Simulation summary

According to r²SCAN, Hg2Mn2O7 (Fd-3m) has an elastic shear modulus of 72 GPa and a modulus of elasticity of 190 GPa.

At the r²SCAN level, Hf5ZrS8 (Pm) shows an elastic shear modulus of 69 GPa and a modulus of elasticity of 170 GPa.

According to r²SCAN, ZnGeAs2 (Pmc2_1) has an elastic shear modulus of 43 GPa and a modulus of elasticity of 106 GPa.

According to r²SCAN, AgRhGd2 (P4/mmm) has an elastic shear modulus of 24 GPa and a modulus of elasticity of 65 GPa.

At the r²SCAN+rVV10 level, ZnCs2Te2 (P4_2/mcm) shows an elastic shear modulus of 6 GPa and a modulus of elasticity of 17 GPa.

According to r²SCAN, Ti2CO (R-3m) has an elastic shear modulus of 147 GPa and a modulus of elasticity of 366 GPa.

At the r²SCAN+rVV10 level, TiSr3N3H (Cmcm) shows an elastic shear modulus of 29 GPa and a modulus of elasticity of 73 GPa.

At the r²SCAN level, Ru2Y5O12 (C2/m) shows an elastic shear modulus of 74 GPa and a modulus of elasticity of 195 GPa.

According to r²SCAN, InTh3N (Pm-3m) has an elastic shear modulus of 47 GPa and a modulus of elasticity of 122 GPa.

At the r²SCAN level, Co5Pt4Ga3 (C2/m) shows an elastic shear modulus of 72 GPa and a modulus of elasticity of 193 GPa.

According to r²SCAN+rVV10, Cu6Ni30Ta6KTe6 (Cmmm) has an elastic shear modulus of 34 GPa and a modulus of elasticity of 83 GPa.

According to r²SCAN+U, FeVO4 (Cmcm) has an elastic shear modulus of 57 GPa and a modulus of elasticity of 143 GPa.

At the r²SCAN+rVV10 level, Al2CuPN4 (I-4) shows an elastic shear modulus of 124 GPa and a modulus of elasticity of 315 GPa.

According to r²SCAN+rVV10, Zn2AsBr (Pna2_1) has an elastic shear modulus of 17 GPa and a modulus of elasticity of 44 GPa.

According to r²SCAN, Os3CoY2Si4 (P4_2/mcm) has an elastic shear modulus of 95 GPa and a modulus of elasticity of 241 GPa.

At the r²SCAN level, BiRhSb (P2_1/c) shows an elastic shear modulus of 55 GPa and a modulus of elasticity of 139 GPa.

At the r²SCAN level, Ni3GeSi5 (P-3m1) shows an elastic shear modulus of 55 GPa and a modulus of elasticity of 147 GPa.

At the r²SCAN level, Pt3CdO6 (Cmmm) shows an elastic shear modulus of 77 GPa and a modulus of elasticity of 207 GPa.

At the r²SCAN level, Fe2Mn3Si3 (P6_3/mcm) shows an elastic shear modulus of 91 GPa and a modulus of elasticity of 229 GPa.

At the r²SCAN level, Cu11Ni4Co (P4/mmm) shows an elastic shear modulus of 67 GPa and a modulus of elasticity of 179 GPa.

At the r²SCAN level, NiNb5Ge3 (P6_3/mcm) shows an elastic shear modulus of 109 GPa and a modulus of elasticity of 275 GPa.

At the r²SCAN level, Ni2GeAs (P-6m2) shows an elastic shear modulus of 57 GPa and a modulus of elasticity of 152 GPa.

At the r²SCAN+rVV10 level, Ti12GeW2O32 (C2) shows an elastic shear modulus of 62 GPa and a modulus of elasticity of 162 GPa.

According to r²SCAN, Sc2TaRe3 (R-3m) has an elastic shear modulus of 82 GPa and a modulus of elasticity of 217 GPa.

At the r²SCAN level, CaSrO2 (P4/mmm) shows an elastic shear modulus of 68 GPa and a modulus of elasticity of 168 GPa.

According to r²SCAN+rVV10, MoK2O4 (C2/m) has an elastic shear modulus of 12 GPa and a modulus of elasticity of 31 GPa.

At the r²SCAN+U level, Mo11Ta12MnO48 (Fmmm) shows an elastic shear modulus of 87 GPa and a modulus of elasticity of 231 GPa.

According to r²SCAN+rVV10, MoTe7S4O27F (P1) has an elastic shear modulus of 21 GPa and a modulus of elasticity of 52 GPa.

At the r²SCAN+rVV10 level, CdPbBr4 (P2/c) shows an elastic shear modulus of 10 GPa and a modulus of elasticity of 26 GPa.

According to r²SCAN, InTiRh2 (I4/mmm) has an elastic shear modulus of 81 GPa and a modulus of elasticity of 213 GPa.

At the r²SCAN level, In5Ti2 (P4/mbm) shows an elastic shear modulus of 50 GPa and a modulus of elasticity of 124 GPa.

At the r²SCAN level, Ba2Sr4Al3Sb3O18 (I4/mmm) shows an elastic shear modulus of 110 GPa and a modulus of elasticity of 273 GPa.